Q: What does r2SCAN+rVV10//rev-vdW-DF2 give for the reaction MoO2Cl2(g) + 4 NH3(g) → MoN(s) + 3 H2(g) + 3/2 N2(g) + 2 HCl(g) + 2 H2O(g) (remark: this method missed its lab check, putting depositions too far uphill)?
A: The ZPE-uncorrected reaction energy (electronic energies only) is 3.12 eV, the reaction Gibbs energy at 200 °C with all gaseous species at partial pressures of 1 bar is 0.37 eV, the reaction Gibbs energy at 300 °C with all gaseous species at partial pressures of 1 bar is -0.03 eV and the reaction Gibbs energy at 400 °C with all gaseous species at partial pressures of 1 bar is -0.44 eV.

Q: What does r²SCAN give for an extra Au atom in amorphous fluorosilicate glass (SiOF) with 7% F (charge +3, Fermi level at the gap centre, ⟨lowest-energy site⟩ averaged over the simulation cells) (remark: not checked against measurements; the glass is a bond-switching model; charge or spin leaves the guest in some cells; an electronic state is unsure)?
A: The solution energy relative to bulk Au is 12.25 eV and the solution energy relative to an isolated Au atom is 8.83 eV.

Q: What does harmonic transition-state theory on RPBE//rev-vdW-DF2 give for the reaction BH2OC(CH3)(CHC(CH3)(O))* → BHOC(CH3)(CHC(CH3)(O))* + H* on Mo(110) (remark: a lower, chelated state may have been missed)?
A: The log10 kf(200 °C) in s⁻¹ is 13.0, the log10 kf(300 °C) in s⁻¹ is 13.1 and the log10 kf(400 °C) in s⁻¹ is 13.1.

Q: What does optB88-vdW//rev-vdW-DF2 give for F transfer to the surface (WOF4* → WOF3* + F*) on the Si-terminated (112) slab of tetragonal WSi2 with a preadsorbed H layer of 7.2 atoms nm⁻² (1.24 nm² of surface per periodic cell) (remark: the same calculation in rev-vdW-DF2 missed its lab check on clean surfaces' barriers; the barrier may be too high, as the path starts above the reactants' lowest state; the layer rearranges into a higher form than its reference, and a lower one may exist)?
A: The activation energy (Ea) relative to the adsorbed reactant state is 0.67 eV.

Task: estimate the LAK on r2SCAN geometries result for a Ga atom (bonded to 4 O; 3.77 Å from the defect) at an O vacancy (charge 0; the missing O was bonded to 2 Ga and 1 Zn; nearest metals Ga at 1.5 Å, Ga at 1.7 Å, Zn at 2.5 Å, Ga at 3.5 Å and Ga at 3.8 Å) in gallium zinc oxide (amorphous, 1 Ga per 1 Zn) (remark: such values missed their lab check; a learned potential made the glass).
Answer: ⁷¹Ga quadrupole coupling C_Q (eQV_zz/h) 15.1 MHz

Q: What does r2SCAN on r2SCAN+rVV10 geometries give for a C atom (bonded to 3 H and N; one of 6 alike) of intact adsorbed HfCp(NMe2)3 on bare Ta(110) (coverage 0.81 per nm²) (remark: partly dissociated, with a bond stretched by over 18%)?
A: The ground-state QTAIM charge of C is 0.29 e, the QTAIM charge of C in the presence of the core hole, including the hole's charge is -0.82 e, the Bader electrons gained by the adsorbate upon core-hole creation (overestimates the charge transfer) is 0.64 and the initial-state ΔBE(C 1s) range across like atoms (max − min) is 0.35 eV.

Q: What does r2SCAN+rVV10 give for the band of the skeletal bend at Si bonded to two C, N and O (2 modes per cell) at the reacting site after the step O-H* + SiMe2(NMe2)2 → O-SiMe2(NMe2)* + HNMe2 on HfO2(-111) (monoclinic, hydroxylated, terminal OH 2.3/nm², bridging OH 2.3/nm²) (cell covering 1.3 square nanometres) (remark: not checked against measurements; the product may have lower forms; less sure, as it couples to atoms that were held)?
A: The IR band intensity per simulation cell (electric field along the surface normal) is 1.6 km/mol.

Task: estimate the transition-state theory with Eckart tunneling on r2SCAN-D4//ωB97X-D3(BJ) result for the reaction of Hf(CH3O)4 with PH3 to form Hf(CH3O)3(PH2) and CH3OH in the gas phase (remark: the same calculation in ωB97M-V missed its lab check on rates).
Answer: log₁₀ of the rate coefficient in cm³ molecule⁻¹ s⁻¹ at 100 °C in the high-pressure limit -25.7, log₁₀ of the rate coefficient in cm³ molecule⁻¹ s⁻¹ at 200 °C in the high-pressure limit -23.0, log₁₀ of the rate coefficient in cm³ molecule⁻¹ s⁻¹ at 300 °C in the high-pressure limit -21.1 and log₁₀ of the rate coefficient in cm³ molecule⁻¹ s⁻¹ at 400 °C in the high-pressure limit -19.7

Q: What does optB86b-vdW on r2SCAN geometries give for Sb on Al's site in OsAl (space group Pm-3m) (remark: not checked against measurements)?
A: The solution energy of Sb relative to bulk Sb and bulk Al is 1.90 eV.

Q: What does r2SCAN on HSE06 geometries give for a B-on-Ga substitution adjacent to an Al-on-Ga substitution (BGa–AlGa) in GaN (charge +1, spin 1/2, about Cs symmetry, nucleus: Ga with 4 N at 1.93 to 1.95 Å, 1.94 Å from the atom with the most spin, mean of 2 alike)?
A: The ⁶⁹Ga quadrupole coupling constant is 12.2 MHz and the spin density integrated over the atom's Voronoi cell is -0.007 electrons.

Task: estimate the r2SCAN-D4//ωB97X-D3(BJ) result for the reactant complex of the gas-phase oxidative addition TaHCp2 + Si2H6 → TaH(SiH3)2Cp2 (spin triplet) (remark: not checked against measurements; strong spin-orbit coupling is left out).
Answer: ΔH_298 with respect to the isolated reactants -9.0 kJ/mol

Task: estimate the r²SCAN result for a Ti-on-Hf substitution adjacent to a C-on-O substitution (TiHf–CO) in HfZrO4 (space group Pc, No. 7) (polar orthorhombic phase, Hf and Zr in alternate (001) planes, charge +2, on the O site with 2 Hf at 2.04 to 2.13 Å and 1 Zr at 2.17 Å, atom: Ti with 6 O at 1.95 to 2.21 Å and 1 C at 1.98 Å, part of the defect).
Answer: Ti Bader charge q (ground state) 2.09 e

Q: What does r2SCAN+rVV10 give for the reaction N (adatom) + P (top layer) → N (top layer) + P (adatom) (incorporation of an adatom) on adsorbate-free InP(110) (cell cross-section 1.47 nm² parallel to the surface) (remark: includes a rearrangement of the surface)?
A: The q_Bader(N, top layer) is -1.44 e.

Task: estimate the ωB97M-V/C-PCM//B3LYP-D4 result for the aqueous cleavage of the Si-P bond of SiH2(OH)-PH2 (a cluster model of phosphorus-doped silicon) by water (helped by NH3) (3 further explicit waters, etchant at 1 mol/L, associative path) (remark: this method missed its lab check).
Answer: overall free-energy barrier ΔG‡ (25 °C, largest climb from the reactants or any earlier minimum) 51.5 kJ/mol and log10 of the per-bond transition state theory rate in s⁻¹ at 25 °C in 1 M etchant 3.8

Task: estimate the harmonic transition-state theory on rev-vdW-DF2 result for the Mo3Si(110) surface reaction MoCl4* → MoCl3* + Cl* (Si-terminated slab, 8.9 at./nm² of preadsorbed Si) (1.35 nm² of surface per periodic cell) (remark: this method missed its lab check on clean surfaces' barriers; no saddle was found on the path; may be too fast, as any rise to the separated fragments isn't counted).
Answer: log10 kf(200 °C) in s⁻¹ 13.0, log10 kf(300 °C) in s⁻¹ 13.1, log10 kf(400 °C) in s⁻¹ 13.1 and log10 of the reactive sticking coefficient at 300 °C 0.0

Q: What does rev-vdW-DF2//r2SCAN+rVV10 give for the etch step Cl2(g) → Cl (on a further Si and a further Si) + Cl (on the site's own Si), with the surface's Si-Si parted (the first reaction of Cl2 near the Si-Si back bond of (*Si)2SiF2; once the site has reacted with 1 F2) on Si(100)-(2×1), with one F on each dimer atom (1.18 nm² cell) (remark: r2SCAN+rVV10 missed its lab check on barriers; a lower path may exist; another bond may react more easily)?
A: The reaction barrier measured from the adsorbed initial state is 0.27 eV, the transition state energy ETS referenced to the free reactants is 0.07 eV, the reverse activation barrier is 1.30 eV and the overall Ea (max. rise from any state to a later state) is 0.27 eV.

Q: What does rev-vdW-DF2 give for an ordered monolayer of the phosphonic acid C12H27O3P (R-PO(OH)2 → RPO3H* + H*, R = dodecyl, H* on a surface anion) on unpassivated (110) face of rutile-structured SnO2 (3.11 molecules/nm², 2 per cell) (remark: this kind of calculation missed its lab check; sensitive to the slab's thickness; a proton has passed between the heads, so the equation gives their average form)?
A: The SAM thickness (uncoated surface's top atom to molecules' top atom, H atoms excluded) is 10.3 Å.

Task: estimate the PBE0-D3(BJ) on r2SCAN+rVV10 geometries result for the reaction Al-O + HCl → Al-Cl + H-O of one molecule with one Al-O bond in amorphous phase of Zr2Al2O7 (for one 1.85 Å Al–O bond chosen for a low-energy transition state, attacked Al bonded to 5 O, leaving O bonded to 1 Al and 3 Zr at 91°, 101° and 110° to that bond) (remark: a learned potential made the glass; the molecule falls apart with no barrier; the attacked bond doesn't fully break).
Answer: calculated HOMO–LUMO gap of the product cell at Γ 5.75 eV

Q: What does PBEsol on HSE06 geometries give for a Ti-on-Si substitution adjacent to a Be-on-Si substitution (TiSi–BeSi) in 4H-SiC (space group P63mc, No. 186) (4H polytype, charge -1, spin 1/2, on the hexagonal site of Si and the quasi-cubic site of Si, about C1 symmetry, nucleus: Si with 4 C at 1.86 to 1.90 Å, 1.86 Å from the atom with the most spin, the 3rd highest in isotropic coupling's size of 3 such)?
A: The spin density integrated over the atom's Voronoi cell is 0.008 electrons.

Q: What does r²SCAN give for substitutional Mg on the Rh site at the Σ3 (112)[1-10] symmetric tilt grain boundary of CsCl-type RhAl (area per solute atom of 0.87 nm²) (remark: not checked against measurements)?
A: The Rice-Wang change in work of separation per solute atom, solute at its most stable site on either fracture surface (negative if embrittling) is -1.75 eV, the solute-induced change in work of separation, with the solute at its most stable site on either fracture surface is -0.32 J/m^2 and the FS segregation energy of the solute from a substitutional site in bulk RhAl, minimum-energy site on either fracture surface (negative = bound) is -2.88 eV.

Q: What does HSE06 ΔSCF on r2SCAN+rVV10 geometries give for an N atom (in C6H17N3Zr; bonded to 2 C and Zr; accepting an H bond from O) of the adsorbed product of the step O-Zr(NMe2)3* + O → O-Zr(NMe2)2(NMeCH2)* + OH (earlier: Zr(NMe2)4 binds at O-H and loses NMe2 as HNMe2) on α-cristobalite SiO2(101) surface with 4.9 single silanol groups per nm² (adsorption density 0.61 nm⁻²) (remark: not checked against measurements; the product may have lower forms)?
A: The N 1s CLS (reference: N coordinated to 2 C and 1 Zr in a free Zr(NMe2)4 molecule) is 0.86 eV.

Q: What does r2SCAN+rVV10 give for ZrO2 (polar orthorhombic Pca2₁) doped with Y on 12.5% of the cation sublattice and charge-balanced by vacancies on 3.12% of O sites (biaxially strained (+2%) (001) film, single Zr28Y4O62 SQS, coherent polarization reversal by exchange of the polar and nonpolar spacer layers) (remark: a more distorted form of the stress-free polar phase is lower)?
A: The average displacement of the anions with respect to the cations is 0.457 Å and the path-averaged Z* per anion is -1.90 e.

Q: What does r2SCAN on r2SCAN+rVV10 geometries give for reacted SiH2Cl2 (split into SiH2 (on O) and 2 × Cl (on Ga)) on clean (010) surface of β-Ga2O3 (adsorption density 0.73 nm⁻²) (remark: the surface is metastable, as it has a lower form; other products may be lower)?
A: The change in vacuum level on adsorption (after minus before) is -0.01 eV.

Q: What does r2SCAN on HSE06 geometries give for a Mn-on-Ti substitution (MnTi) in anatase (TiO2) (charge 0, spin 3/2, about D2d symmetry, nucleus: Ti with 6 O at 1.91 to 1.99 Å, 3.02 Å from the atom with the most spin, mean of 4 alike) (remark: hardly checked against measurements for such a metal; in a test radical the isotropic part was over 25% off the all-electron value)?
A: The isotropic hyperfine parameter a for ⁴⁷Ti is -1.63 MHz and the A_dip(⁴⁷Ti) (A∥ = A_iso + 2A_dip) is -0.24 MHz.

Q: What does r2SCAN ΔSCF on r2SCAN+rVV10 geometries give for an F atom (bonded to Si of the surface; F-surface Si 1.57 Å) of the adsorbed product of the step WF5* → WF4* + F* (earlier: WF6 dissociates at its bond to F) on clean (0001) surface of β-Si3N4 (adsorption density 0.67 nm⁻²) (remark: not checked against measurements; the surface is metastable, as it has a lower form; the product may have lower forms)?
A: The chemical shift ΔEb of the fluorine 1s binding energy relative to fluorine bonded to tungsten in WF6 vapour is -2.54 eV, the initial-state component of the F 1s binding energy shift with respect to F bound to W in gaseous WF6 is -2.12 eV and the F 1s core-level shift minus its initial-state part, relative to F bonded to W in gas-phase WF6 is -0.42 eV.

Task: estimate the r2SCAN+rVV10 result for a Si-on-Se substitution (SiSe) in Ge4Se3S (space group P-1, No. 2) (ordered alloy, Wyckoff position 2i, coordinated by 3 Ge at an average distance of 2.57 Å).
Answer: Bader charge of the Si atom in charge state +4 0.68 e, Bader charge of the Si atom in charge state +2 0.60 e, Bader charge of the Si atom in charge state 0 -0.02 e and Bader charge of the Si atom in charge state -2 -0.13 e

Task: estimate the ωB97M-V/SMD//B3LYP-D4 result for the first transition state in the aqueous cleavage of the Si-H bond of SiH2(GeH3)-H (a cluster model of SiGe) by NH2O⁻ (3 further explicit waters, etchant at 1 mol/L, associative path; at this point: Si-O forms) (remark: the vibrations don't confirm a saddle).
Answer: Wiberg bond index of the Si–H bond to the leaving group 0.96, central Si atomic charge (IAO) 0.46 e, partial charge on the leaving hydrogen from intrinsic atomic orbital analysis -0.14 e and Wiberg bond index of the forming Si–O bond 0.09

Task: estimate the r2SCAN ΔSCF result for an N atom (bonded to 5 Ta at 2.03 to 2.17 Å; 3.2 Å from the defect's centre; 2.7 Å into the electrode from the electrode's outer plane) at interstitial O (3.3 Å into the electrode from the electrode's outer plane) in a stack of a-SiO2 between two TaN(001) contacts (4.0 extra O/nm²) (remark: atoms' shifts narrowly missed their lab check; one small model of the interface; includes a wider rearrangement of the stack).
Answer: ΔBE (N 1s, same atom, with defect minus without) -1.37 eV

Task: estimate the r²SCAN result for a N substitutional adjacent to an In substitutional (NGe–InGe) in Ge (at the measured lattice, charge 0, C3v symmetry, atom: the defect's N, with 3 Ge and 1 In as neighbours).
Answer: maximum eigenvalue of the atom's 3×3 on-site Hessian block (all other atoms frozen) 8.95 eV/Å², on-site IFC (intermediate axis, other atoms fixed) 8.93 eV/Å² and on-site IFC (softest axis, other atoms fixed) 8.11 eV/Å²

Task: estimate the r²SCAN result for a Ga atom (neighbours O at 1.83, 1.85, 1.86 and 2.01 Å; nearest metal Zn at 3.15 Å; 3.86 Å from the defect) at an O vacancy (charge +2; the missing O was bonded to 1 Ga and 2 Zn; nearest metals Ga at 1.9 Å, Zn at 2.6 Å, Zn at 3.0 Å, Ga at 3.0 Å and Zn at 3.6 Å) in gallium zinc oxide (amorphous, 1 Ga per 2 Zn) (remark: not checked against measurements; a learned potential made the glass; without the cell's charged background, about 0.2 eV higher per unit of positive charge; with the core hole its sign may differ).
Answer: Ga 1s binding energy shift without final-state effects, relative to the Ga average in the defect-free film -0.29 eV and initial-state Ga 1s core-level binding energy shift relative to the same atom in the defect-free structure -0.58 eV

Task: estimate the HISS result for N on O's site near the interface of amorphous Al2O3 on β-Ga2O3(-201) (5.9 Å inside β-phase Ga2O3 from interface #1) (remark: one site in one model; shallow levels aren't counted).
Answer: stable charge state at EF = VBM of β-Ga2O3 1 e and most stable charge state q with Fermi level at the conduction-band minimum of β-Ga2O3 -1 e

Q: What does HSE06 on r2SCAN geometries give for a knocked-on molybdenum atom in MoS2 (2H polytype, bonded to 6 S, 150-atom supercell at 0 K, r2SCAN+rVV10 lattice, recoil along [-1 0.73 0.27 -0.02], 55° off a bond direction, passing 0.8 Å from the Mo atom 3.1 Å ahead, single trajectory at 42.8 eV recoil) (remark: not checked against measurements; run without spin, though a magnetic state lies lower)?
A: The stored energy of the relaxed damage is 9.83 eV.